DFT results

We ran r²SCAN on monoclinic GaAl$_4$As$_2$Sb$_3$ (space group #8) and found that its theoretical widest band gap in the vicinity of the Fermi level is 1.083 eV and its theoretical HOMO-LUMO energy gap ΔE$_{HL}$ is 1.083 eV.

We ran r²SCAN on Al at the Ni position (AlNi) in monoclinic HfNbNiGe$_2$ (space group #12) (substitution level 1/6) and found that its density of electronic states g(E) within roughly 0.4 eV on either side of the Fermi level is 0.410 states/eV per atom.

We ran HSE on the (11-20) face of rhombohedral MgCd$_3$S$_2$Se$_2$ (space group #160) (4.2-Å-thick slab) and found that its γ$_{surf}$ is 0.31 J m⁻².

We ran GGA-PBEsol on tetragonal YMnAu$_4$ (space group #123) and found that its net magnetization is 0.66 Bohr magnetons per atom.

When the (110) face of tetragonal Mg$_3$Rh$_2$Cu (space group #123) (8.9-Å-thick slab) is calculated with GGA-PBEsol, the γ$_{surf}$ is 1.54 J m⁻².

When PtRh3Ni2Al6 (space group I4mm) is calculated with r²SCAN, the ρ$_{calc}$ is 8.375 g/cm^3, the average distance from each atom to its closest neighbor is 2.527 Å, the a is 4.130 Å, the lattice constant c is 18.21 Å, the mean Rh–neighbor distance (14 nearest neighbors) is 2.748 Å and the mean Pt–neighbor distance (14 nearest neighbors) is 2.774 Å.

We ran OFR2 on a Mn_Cu center in stannite Cu2HgSnTe4 (1 in 8) (remark: doubtful: it includes the strain energy of another functional's geometry) and found that its substitution energy is 0.03 eV.

We ran HSE on the (0001) face of rhombohedral Pd$_6$AuIn$_8$ (space group #148) (11.0-Å-thick slab) and found that its vacuum work function is 4.13 eV.

We ran r²SCAN on Fe substituting for Pt (site 2 of 2) in Co4Pt3Pd (space group P4/mmm) (8.33% Fe) and found that its density of electronic states g(E) within roughly 0.4 eV on either side of the Fermi level is 0.827 states/eV per atom, its spin polarization ratio near the Fermi energy is -64.54 %, its M$_{tot}$ per cell is 41.3 μ_B and its largest atomic spin magnetic moment is 3.144 μ_B.

When a neutral As-on-P antisite (AsP) in trigonal Hf$_4$Sb$_2$AsP (space group #164) (supercell size: 32 atoms) is calculated with r²SCAN, the mean outward NN displacement Δr around the defect is 0.079 Å and the largest displacement of a host atom is 0.080 Å.

We ran HSE on the (100) face of tetragonal Zr$_2$WGe$_2$ (space group #127) (13.6-Å-thick slab) (remark: doubtful: it includes the strain energy of another functional's geometry) and found that its γ$_{surf}$ is 2.50 J m⁻².

We ran GGA-PBEsol on the (001) face of orthorhombic MgY$_6$Ru$_5$ (space group #71) (14.4-Å-thick slab) and found that its density of electronic states g(E) within roughly 0.2 eV on either side of the Fermi level is 0.804 states/eV per atom.

We ran GGA-PBEsol on the (100) face of monoclinic Sc$_2$Te (space group #12) (22.5-Å-thick slab) and found that its theoretical VBM–CBM gap is 0.00 eV.

We ran r²SCAN on Zn at the Al position (ZnAl) in trigonal Zr$_3$CuAl$_3$Si$_2$ (space group #157) (substitution level 1/9) and found that its substitution energy is 0.40 eV.

We ran r²SCAN+rVV10 on Cd at the Pd position (CdPd) (site 2 of 3) in hexagonal PtPd$_5$ (space group #187) (substitution level 1/45) and found that its density of electronic states g(E) within roughly 0.4 eV on either side of the Fermi level is 1.700 states/eV per atom.

When a neutral missing Cu atom (VCu) in rhombohedral Mg$_4$Rh$_2$AuCu (space group #166) (32-site supercell, all Δμ = 0 relative to the elemental phases) is calculated with HSE (remark: doubtful: it includes the strain energy of another functional's geometry), the E$_f$ is 0.51 eV.